Formula	Symmetry	System	Theory	Remark	Result
Na adatom on freestanding monolayer 1T-HfS$_{2}$	-	-	HSE06 hybrid DFT	a shallow level, mostly set by the cell's size; depends on the cell's size; such values missed their lab check	transition level above valence band (+1/0) 1.92 eV; transition level below conduction band (+1/0) 0.26 eV; transition level relative to the vacuum level (+1/0) -5.13 eV
otherwise clean GaAs(110)	-	reaction CH3* + H* → CH4(g) (recombinative desorption) at two bonded surface atoms (Ga-CH3 and As-H), 1.35 nm² cell	transition-state theory on ωB97M-V//r2SCAN+rVV10	r2SCAN+rVV10 missed its lab check on barriers; a higher saddle may lie on the way	log10 of the rate constant of crossing the barrier in s⁻¹ (400 °C) -0.1; log10 of the rate constant of crossing the barrier in s⁻¹ (550 °C) 2.3; log10 of the rate constant of crossing the barrier in s⁻¹ (700 °C) 4.0
ZnInGaO$_{4}$ (IGZO)	#160	La on the Ga site ($\mathrm{La_{Ga}}$), ordered structure, neutral defects, concentration 1 × 10²⁰ cm⁻³, directionally averaged	r2SCAN + T-matrix and Boltzmann transport	this method missed its lab check; the real, disordered material conducts heat much less well	lattice thermal conductivity at 300 K (free paths limited by boundaries to 20 nm) 4.77 W/(m K); lattice thermal conductivity at 300 K (free paths limited by boundaries to 100 nm) 7.62 W/(m K); lattice thermal conductivity at 300 K (free paths limited by boundaries to 1000 nm) 12.3 W/(m K)
amorphous In-Ga-Zn oxide (In:Ga:Zn = 4:1:1)	-	Ga atom (bonded to 4 O; 3.23 Å from the defect) at interstitial H (charge -1; as a hydroxyl; nearest metals In at 2.4 Å, Zn at 2.6 Å, In at 2.8 Å, In at 2.8 Å and In at 3.1 Å)	r2SCAN meta-GGA	such values missed their lab check; a learned potential made the glass; metals trap two of the electrons, and in HSE06 such forms are almost never as stable as charge +1; includes a lasting rearrangement of the glass	quadrupole coupling C_Q of ⁷¹Ga 18.2 MHz; field-gradient asymmetry η 0.38
alpha-quartz silicon(IV) oxide	-	Hf on the Si site complexed with H at an interstitial site ($\mathrm{Hf_{Si}}$–$\mathrm{H_{i}}$), charge 0, spin 1/2, about C1 symmetry, nucleus: O with 2 Si at 1.61 to 1.62 Å, 2.33 Å from the atom with the most spin, mean of 2 alike	r2SCAN on HSE06 geometries	this charge is never the stable one; in a test radical the isotropic part was over 25% off the all-electron value	isotropic ¹⁷O hyperfine coupling a -19.5 MHz; axial ¹⁷O hyperfine coupling b (A∥ = a + 2b) -5.42 MHz
Mo(110) under 3% of biaxial tension	-	-	r2SCAN+rVV10	-	d-band centre of top-layer Mo relative to the Fermi level -0.19 eV
a-Al$_{2}$O$_{3}$ (7.2 OH/nm²)	-	reaction [C2H5O]* + MoCl5 → Cl* + [C2H5O]MoCl4 at a full inhibitor layer of ethanol (bound by EtOH + OH* → C2H5O* + H2O; 5.4 per nm²), 1.11 nm² surface unit cell, gas-phase pressure of 10 Pa	transition-state theory on optB88-vdW//r2SCAN+rVV10	not checked against measurements; from a constrained structure, not a true saddle; one patch of a glass that a learned potential made; the slab has a lower form; with estimated vibrations	Arrhenius activation energy of the reaction from the adsorbed state (400 °C) 0.54 eV; log10 of the rate constant of the reaction from the adsorbed state in s⁻¹ (400 °C) 9.2; log10 of the reaction probability per collision (400 °C) -2.5
first transition state in the aqueous cleavage of the Si-O bond of Si(C2H5)(OH)2-OSiH3 (a cluster model of a low-k film or a silane's monolayer) by water	-	3 further explicit waters, in pure water, associative path; at this point: Si-O forms and 2 H transfers	B3LYP-D4/C-PCM	-	Si-O distance (bond to the leaving group) 1.773 Å; magnitude of the imaginary frequency 700 cm-1; Si-O distance (forming bond) 1.849 Å; angle between the forming bond and the bond to the leaving group 173 degrees
gaseous VF4⁺	-	singlet, cation of: vanadium tetrafluoride	ωB97X-D3(BJ)	-	zero-point energy 0.306 eV; lowest harmonic wavenumber 230 cm-1; highest harmonic wavenumber 954 cm-1
gas-phase dissociative ionization e⁻ + ZrCl4(NCMe) → ZrCl4⁺ + MeCN + 2 e⁻	-	NCMe: acetonitrile	PBE0-D3(BJ)//ωB97X-D3(BJ)	not checked against measurements	thermochemical threshold energy at 0 K 11.82 eV
β-Si3N4	P63/m	Cr on Si's site, net spin 2 μB at charge 0 and 3 μB at charge -1	r2SCAN meta-GGA	such values missed their lab check	relaxation energy (charge 0, from the geometry of charge -1) 0.80 eV; Huang Rhys factor (charge 0, from the geometry of charge -1) 12; effective phonon energy (charge 0, along the 0/-1 configuration coordinate) 59 meV; relaxation energy (charge -1, from the geometry of charge 0) 0.80 eV; Huang Rhys factor (charge -1, from the geometry of charge 0) 12; effective phonon energy (charge -1, along the 0/-1 configuration coordinate) 58 meV
Si–O bond cleavage in Si(OH)$_{3}$-OSi(OSiH$_{3}$)$_{3}$ (a cluster model of SiO$_{2}$) by F⁻ in aqueous solution	-	microsolvated by 3 extra waters, 1 mol/L etchant, associative route	ωB97M-V/SMD//B3LYP-D4	this method missed its lab check	Gibbs energy barrier at 25 °C (largest rise from the reactants or any minimum reached first) 44.5 kJ/mol; log10 of the Eyring rate per bond in s⁻¹ (25 °C, 1 mol/L of etchant) 5.0; log10 of the second-order Eyring rate constant per bond in L mol⁻¹ s⁻¹ (25 °C, dilute limit) 5.0
a (110) superlattice of perovskite SrTiO3 and BaTiO3	-	2 and 2 cation planes in turn, stress-free, space group Pc	HSE06 on r2SCAN+rVV10 geometries	not checked against measurements	calculated band gap 3.6 eV
gas-phase reaction Al(CH3)BrCl → AlBrCl + CH3	-	-	a collision-limit estimate on ωB97M(2)//PBE0-D3(BJ) with Lindemann falloff	not checked against measurements	log10 of an upper bound on the rate constant in s⁻¹ (300 °C, in 100 Pa of N2) -14.4
monoclinic gallium sesquioxide	-	S on the O site complexed with an O monovacancy ($\mathrm{S_{O}}$–$\mathrm{V_{O}}$), charge 0, on the O site with 3 Ga at 1.84 to 1.94 Å, atom: Ga with 2 O at 1.90 to 1.91 Å, 1 S at 2.23 Å and 1 Ga at 2.53 Å, 1.4 Å from the defect	HSE06 ΔSCF on r2SCAN geometries	such values missed their lab check, which had only other elements	core-level Ga 2p binding-energy shift (relative to the same site in the perfect crystal) -0.31 eV; core-level Ga 2p binding-energy shift (relative to the mean over Ga's sites in the perfect crystal) -0.27 eV
atomic F adsorbed on Ru(0001), with a quarter layer of O in hcp hollows (2×2)	-	0.99 adsorbates per nm²	vdW-DF2	not checked against measurements	adsorption energy (negative if bound) -3.96 eV; adsorption energy (against half a free F2 molecule) -3.05 eV
the reaction SiHCl3* → SiCl3* + H* on Si-terminated C54-TiSi2(111)	-	-	rev-vdW-DF2	not checked against measurements; an adsorbed state has a lower form, perhaps behind a barrier; a pose with a barely broken bond is lower	reaction energy (each species adsorbed separately) -0.73 eV
amorphous In-Ga-Zn oxide (In:Ga:Zn = 2:1:2)	-	In atom (bonded to 5 O; 3.29 Å from the defect) at interstitial H (charge -1; as H on metal; nearest metals Ga at 1.6 Å, Ga at 2.1 Å, Zn at 2.9 Å, Ga at 3.2 Å and Ga at 3.2 Å)	r2SCAN meta-GGA	not checked against measurements; a learned potential made the glass; usually not the lowest form at this charge; without the cell's charged background, about 0.2 eV higher per unit of positive charge; with the core hole its sign may differ	initial-state In 1s binding-energy shift (relative to its element's mean in the defect-free film) 0.09 eV; initial-state In 1s binding-energy shift (relative to the same atom without the defect) 0.09 eV
freestanding HfO$_{2}$ membrane with (100) faces and 12 cation layers, derived from the antipolar orthorhombic Pbca polymorph	-	indices based on a 10.0 × 5.2 × 5.0 Å unit cell, bare surfaces	one-shot HSE06 on r2SCAN+rVV10 orbitals and geometries	not checked against measurements	surface energy (mean of both faces) 2.0 J/m2; energy relative to the bulk monoclinic (P21/c) phase 324.5 meV per cation; energy of the crystal that it was cut from relative to the bulk monoclinic (P21/c) phase 56.9 meV per cation
amorphous In-Ga oxide (In:Ga = 2:1)	-	O atom (bonded to 3 In; 2.70 Å from the defect) at an O vacancy holding one H (charge +1; as H on metal; the missing O was bonded to 2 In and 1 Ga; nearest metals In at 2.0 Å, In at 2.1 Å, Ga at 2.8 Å, In at 3.1 Å and Ga at 3.2 Å)	r2SCAN meta-GGA	such values missed their lab check; a learned potential made the glass; includes a lasting rearrangement of the glass	quadrupole coupling C_Q of ¹⁷O 5.18 MHz; field-gradient asymmetry η 0.21
dissociation H$_{4}$P$_{2}$O$_{7}$ ⇌ H$_{3}$P$_{2}$O$_{7}$⁻ + H⁺ in water	-	ligand, in any protonation state: pyrophosphate	LC-ωPBE-D3(BJ)/SMD//B3LYP-D4 with no outer waters and a literature proton hydration energy	the same calculation in ωB97M-V/SMD missed its lab check; the method's mean absolute error on like measurements is 3.8 log units	pKa at 25 °C -1.2
the aqueous cleavage of the Si-Ge bond of Si(GeH3)(OH)2-GeH3 (a cluster model of SiGe) by H2F3⁻	-	3 further explicit waters, etchant at 1 mol/L, associative path	ωB97M-V/C-PCM//B3LYP-D4	this method missed its lab check; ωB97M-V's barriers for Ge and SiGe are far above those from measured etch rates	Gibbs energy barrier at 25 °C (largest rise from the reactants or any minimum reached first) 47.8 kJ/mol; log10 of the Eyring rate per bond in s⁻¹ (25 °C, 1 mol/L of etchant) 4.4
the gas-phase dissociation MoO2Cl(OtBu) → MoO2Cl + OtBu	-	-	ωB97M-V//ωB97X-D3(BJ)	not checked against measurements	bond dissociation energy at 0 K 4.26 eV
gas-phase reaction Te(OtBu)2 → Te(OH)(OtBu) + Me2C=CH2	-	-	PBE0-D3(BJ)	not checked against measurements	activation enthalpy at 298 K (one step) 208.0 kJ/mol; activation entropy at 298 K and 1 bar (one step) 21 J/(mol K)
hydroxylated monoclinic ZrO2(-111), with 4.5 bridging OH per nm²	-	band of the O-H stretch of OH bonded to two Zr (the lower in wavenumber of 2 such; one mode per cell) at the reacting site after the step O-H* + MoO2Cl2 → O-MoO2Cl* + HCl, 1.3 nm² cell	DFT (PBEsol)	not checked against measurements; the product may have lower forms	infrared intensity (per cell, field normal to the surface) 8.8 km/mol
W on the Mo sublattice in 2D Janus MoSSe (2H, free-standing monolayer)	-	-	rev-vdW-DF2	not checked against measurements	formation energy when neutral (from bcc W and bcc Mo) 0.26 eV
[Al(NO$_{3}$)(OH)(H$_{2}$O)$_{4}$]⁺ in aqueous solution	-	octahedral, singlet, ligand bound by 1 O; ligand, in any protonation state: nitrate	B3LYP-D4/C-PCM with no outer waters	-	bond length from Al to the ligand's O 1.973 Å; bond length from Al to hydroxide 1.764 Å; shortest bond length from Al to water 1.920 Å; longest bond length from Al to water 1.959 Å
the reaction CH2CHC(O)CHCHCHC* + O* → CH2CHC(O)CHCCHC* + OH* on Rh(111)	-	-	RPBE//rev-vdW-DF2	-	activation barrier from the separately adsorbed reactants 1.63 eV
Si0.5Ge0.5(100)-(2×1), with one H on each dimer atom, then modified (H replaced by F: 0.8 per nm²)	-	recoil ejection of F from the surface, PKA: F with 1 F–Si bond to the surface, depth from topmost atom: 0.06 Å, direction: outward normal, cell: 1.22 nm², temperature: 0 K	r2SCAN meta-GGA	Bader's method divides the host's own bonds unreliably	mean Bader charge of the Si bonded to it (before the kick) 0.84 e
H-Ge(100) surface (2×1, 1 H on each dimer atom)	-	etch step (*Ge)GeF3 + HF(g) + H2O(g) → *GeH + GeF4(g) + H2O(g) (HF breaking the last Ge-Ge back bond, with H2O as the proton's relay; once the site has reacted with 2 HF), A$_{cell}$ = 1.28 nm²	r2SCAN+rVV10	this method missed its lab check on barriers	activation barrier (from the adsorbed state) 2.09 eV; transition-state energy (relative to the separated reactants) 1.02 eV
amorphous InZnO_x (In/Zn = 1/1)	-	O atom (of a hydroxyl; neighbours Zn at 1.99 Å (which has 4 O), In at 2.19 Å (4 O), In at 2.35 Å (6 O); H at 1.010 Å; 1.01 Å from the defect) at an O vacancy holding two H (charge +2; as one H on metal and a hydroxyl; the missing O was bonded to 2 In and 1 Zn; nearest metals Zn at 1.9 Å, In at 2.0 Å, In at 2.3 Å, In at 3.2 Å and In at 3.4 Å)	LAK ΔSCF on r2SCAN geometries	a learned potential made the glass; without the cell's charged background, about 0.2 eV higher per unit of positive charge	core-level O 1s binding-energy shift (relative to its element's mean in the defect-free film) 1.55 eV
CH$_{2}$C(CH$_{2}$)N on the Ni/Si-terminated NiSi(111) surface at an initial Si adatom coverage of 13.0 nm⁻²	-	slab cell with a surface area of 1.16 nm²	r2SCAN+rVV10//rev-vdW-DF2	the same calculation in rev-vdW-DF2 missed its lab check on clean surfaces; the surface itself rearranges	change in adsorption energy from the clean surface (positive if weaker) 0.66 eV